Simulation summary

According to r2SCAN+rVV10, CsIn2Sb2 in P-3m1, trigonal has a volume of 37.5 Å³/atom.
According to r2SCAN meta-GGA, Sc5Si6 in Cmmm, orthorhombic has a volume of 17.8 Å³/atom.
At the r2SCAN+U level, Cr3Rh2O12 in Pbcn shows a volume of 12.0 Å³/atom.
At the r2SCAN meta-GGA level, NaPbMgInSe4 in Imma shows a volume of 24.4 Å³/atom.